Task: estimate the PBE+D3 result for In6Se3Te2S [Cm, #8] (remark: doubtful: it includes the strain energy of another functional's geometry).
Answer: formation energy referenced to the R3m phases of In2SeS and In2SeTe -3.948 meV atom⁻¹